Relaxed structures from a DFT study of these cases, among others:
- the reaction HF(g) → HF(surface, split or whole) on initially bare rutile SnO2(110), after adsorbing 0.8 HF per nm²
- the reaction HF(g) → HF(surface, split or whole) on initially bare rutile SnO2(110), after adsorbing 1.6 HF per nm²
- the removal of one surface atom as H2O(g) on initially bare rutile SnO2(110), after adsorbing 1.6 HF per nm²
- the reaction HF(g) → HF(surface, split or whole) on initially bare rutile SnO2(110), after adsorbing 2.3 HF per nm²
- the removal of one surface atom as H2O(g) on initially bare rutile SnO2(110), after adsorbing 2.3 HF per nm²
- the reaction HF(g) → HF(surface, split or whole) on initially bare rutile SnO2(110), after adsorbing 3.1 HF per nm²
- the removal of one surface atom as SnF4(g) on initially bare rutile SnO2(110), after adsorbing 3.1 HF per nm²
- the removal of one surface atom as H2O(g) on initially bare rutile SnO2(110), after adsorbing 3.1 HF per nm²

They can include metastable forms and reference structures, such as a clean host or a free molecule. Learned potentials proposed many of the starting structures, and made any amorphous part.

The surface at one coverage (F9H9O96Sn48), relaxed in r2SCAN+rVV10 with the first 72 atoms held:
162
Lattice="11.7086 0 0 4.0184 10.9974 0 0 0 32" pbc="T T F"
O 7.163 0.916 2
O 9.784 2.749 2
O 12.405 4.582 2
O 3.318 6.415 2
O 5.939 8.248 2
O 8.56 10.081 2
Sn 5.852 0 3.164
Sn 8.473 1.833 3.164
Sn 11.095 3.666 3.164
Sn 13.716 5.498 3.164
Sn 4.628 7.331 3.164
Sn 7.25 9.164 3.164
O 9.682 0.104 3.285
O 4.644 1.728 3.286
O 12.303 1.937 3.285
O 7.265 3.561 3.286
O 3.216 3.77 3.285
O 9.886 5.394 3.286
O 5.837 5.603 3.285
O 12.507 7.226 3.286
O 8.458 7.436 3.285
O 3.42 9.059 3.286
O 11.079 9.269 3.285
O 6.041 10.892 3.286
Sn 11.706 0 3.57
Sn 2.619 1.833 3.57
Sn 5.24 3.666 3.57
Sn 7.861 5.498 3.57
Sn 10.482 7.331 3.57
Sn 13.104 9.164 3.57
O 7.163 0.916 4.616
O 9.784 2.749 4.616
O 12.405 4.582 4.616
O 3.318 6.415 4.616
O 5.939 8.248 4.616
O 8.56 10.08 4.616
O 11.706 0 5.556
O 2.619 1.833 5.556
O 5.24 3.666 5.556
O 7.861 5.499 5.556
O 10.482 7.332 5.556
O 13.103 9.165 5.556
Sn 7.163 0.916 6.634
Sn 9.784 2.749 6.634
Sn 12.405 4.582 6.634
Sn 3.317 6.415 6.634
Sn 5.939 8.248 6.634
Sn 8.56 10.081 6.634
O 9.226 0.756 6.745
O 5.099 1.077 6.744
O 11.847 2.589 6.745
O 7.72 2.91 6.744
O 2.76 4.421 6.745
O 10.341 4.743 6.744
O 5.381 6.254 6.745
O 12.962 6.576 6.744
O 8.002 8.087 6.745
O 3.875 8.409 6.744
O 10.623 9.92 6.745
O 6.496 10.242 6.744
Sn 1.308 0.916 6.898
Sn 3.929 2.749 6.898
Sn 6.551 4.582 6.898
Sn 9.172 6.415 6.898
Sn 11.793 8.248 6.898
Sn 14.414 10.081 6.898
O 11.706 0 8.166
O 2.619 1.833 8.166
O 5.24 3.666 8.166
O 7.861 5.498 8.166
O 10.482 7.331 8.166
O 13.104 9.164 8.166
O 12.394 4.595 8.749
O 3.308 6.43 8.747
O 7.153 0.929 8.754
O 9.773 2.762 8.751
O 5.93 8.264 8.751
O 8.551 10.096 8.752
Sn 5.849 0.007 10.065
O 9.646 0.156 10.13
Sn 8.467 1.837 10.063
O 12.269 1.988 10.134
Sn 11.088 3.67 10.063
O 3.181 3.82 10.134
Sn 13.709 5.505 10.064
O 5.803 5.652 10.136
Sn 4.625 7.34 10.066
O 8.422 7.486 10.132
Sn 7.247 9.172 10.066
O 11.042 9.321 10.131
Sn 11.7 0.013 10.205
O 4.672 1.692 10.18
Sn 2.613 1.845 10.209
O 7.289 3.522 10.181
Sn 5.232 3.678 10.211
O 9.909 5.355 10.178
Sn 7.852 5.509 10.208
O 12.53 7.191 10.172
Sn 10.473 7.342 10.204
O 3.446 9.026 10.175
Sn 13.096 9.175 10.202
O 6.069 10.858 10.181
O 7.168 0.909 11.402
O 9.787 2.724 11.388
O 12.414 4.55 11.383
O 3.343 6.378 11.374
O 5.966 8.228 11.387
O 8.58 10.07 11.393
O 11.663 0.087 12.235
O 2.594 1.903 12.242
O 5.205 3.713 12.25
O 7.807 5.55 12.242
O 10.415 7.4 12.233
O 13.043 9.252 12.226
O 12.937 6.597 13.253
O 3.865 8.438 13.264
Sn 9.773 2.752 13.445
Sn 12.375 4.613 13.448
O 10.29 4.739 13.364
Sn 3.289 6.452 13.437
O 6.513 10.286 13.375
O 9.226 0.753 13.526
Sn 1.303 0.941 13.517
Sn 7.161 0.919 13.463
O 5.097 1.097 13.476
O 11.834 2.613 13.53
Sn 3.911 2.78 13.543
O 7.705 2.92 13.477
Sn 6.526 4.609 13.535
O 5.348 6.287 13.547
Sn 9.154 6.425 13.521
O 7.99 8.103 13.536
Sn 11.789 8.248 13.499
Sn 5.92 8.28 13.454
O 10.622 9.919 13.532
Sn 8.558 10.093 13.454
Sn 14.416 10.081 13.505
O 2.73 4.46 13.555
O 2.571 1.894 14.842
O 7.816 5.555 14.842
O 5.193 3.731 14.854
O 10.563 7.216 14.861
O 13.185 9.044 14.852
O 4.082 10.908 14.86
F 12.115 5.019 15.35
H 11.072 6.491 15.3
F 2.997 6.862 15.334
H 13.693 8.315 15.29
F 7.17 0.93 15.445
F 9.784 2.774 15.429
F 5.669 8.617 15.358
F 8.534 10.113 15.434
H 4.585 10.238 15.374
H 2.775 1.386 15.671
H 5.404 3.208 15.671
H 8.026 5.043 15.671
H 6.074 1.425 16.266
H 8.789 3.334 16.285
H 7.434 10.603 16.28
F 5.34 1.933 16.649
F 2.693 0.126 16.665
F 8.103 3.881 16.717
